Calculations on a neutral Te-on-Ga antisite defect in a sheet of gallium monotelluride (GaTe) (36-atom simulation cell, biaxially strained in-plane by +2.4%) with DFT (LDA) yield a calculated largest gap near EF of 0.374 eV and a calculated energy gap between occupied and unoccupied states of 0.000 eV. With PBE0@PBE, we obtain for a (100)-oriented surface of AlGa2P3 (space group Cmc21) (11.6 Å thick film) a calculated energy band gap of 3.08 eV. With hybrid DFT (HSE06), we obtain for a (11-20)-oriented surface of Cs2PdC2 (space group P-3m1) (5.8 Å thick film) an ionisation energy of 2.02 eV. With DFT (r2SCAN), we obtain for a (100)-oriented surface of VWN2 (space group Imm2) (8.5 Å thick film) a near-Fermi-level density of states (DOS, window half-width ≈ 0.2 eV) of 0.381 states/eV per atom. Calculations on RuRhAl2 (space group P4/mmm) with DFT-PBEsol yield an elastic-constant Debye temperature TD of 545.5 K. Calculations on a (11-20)-oriented surface of 2H-germanium (H-passivated thin film, t = 10.0 Å) with PBEsol+D3(BJ) yield an electron affinity (EA) of 3.14 eV. With DFT-PBEsol, we obtain for a (11-20)-oriented surface of Cs2PtC2 (space group P-3m1) (8.6 Å thick film) an ionisation energy of 2.06 eV. With PBE+D3(BJ), we obtain for LiMg2 (space group P63/mmc) a formation enthalpy of -0.04 eV atom⁻¹.